DFT (PBE) run on Ba₂PbTi₃O₉ (P4/mmm), in the Ba₂PbHf₃O₉ lattice finished: mean nearest-neighbour (NN) spacing = 2.260 angstrom, average nearest-neighbor distance at the 6-coordinate Ti site = 2.099 angstrom
PBE+D3(BJ) run on 1T-SnSSe, ε_biax = +1% in the (0001) plane, all other strains zero finished: mean nearest-neighbour (NN) spacing = 2.655 angstrom, min. Sn–1NN distance = 2.628 angstrom, distance from Sn to its farthest first-shell neighbor = 2.710 angstrom
r2SCAN meta-GGA run on PdCuAuSn (Pmm2), ε_biax = -3.6% in the (100) plane, all other strains zero finished: mean nearest-neighbour (NN) spacing = 2.683 angstrom, min. Pd–1NN distance = 2.673 angstrom, distance from Pd to its farthest first-shell neighbor = 2.897 angstrom
r2SCAN meta-GGA run on ordered GaP₀.₇₅Sb₀.₂₅ (Amm2), in the In₄P₃Sb lattice finished: mean nearest-neighbour (NN) spacing = 2.566 angstrom, average nearest-neighbor distance at the 4-coordinate Ga site = 2.631 angstrom
DFT (PBEsol) run on Si₂CGe (P3m1), +2.25% axial strain along [1-100] at fixed cross-section finished: mean nearest-neighbour (NN) spacing = 2.058 angstrom, min. Si–1NN distance = 1.899 angstrom, distance from Si to its farthest first-shell neighbor = 2.355 angstrom
DFT (PBEsol) run on alpha-iron, -3.6% axial strain along [001] at fixed cross-section finished: mean nearest-neighbour (NN) spacing = 2.385 angstrom, min. Fe–1NN distance = 2.385 angstrom, distance from Fe to its farthest first-shell neighbor = 2.385 angstrom
DFT (PBEsol) run on La₃Al (Pm-3m), in the La₃Sn lattice finished: mean nearest-neighbour (NN) spacing = 3.496 angstrom, average nearest-neighbor distance at the 12-coordinate Al site = 3.496 angstrom
rev-vdW-DF2 run on TiMo₂ReS₈ (P-6m2), [11-20], [1-100] shear strain component = +1.5% finished: mean nearest-neighbour (NN) spacing = 2.408 angstrom, min. Re–1NN distance = 2.389 angstrom, distance from Re to its farthest first-shell neighbor = 2.394 angstrom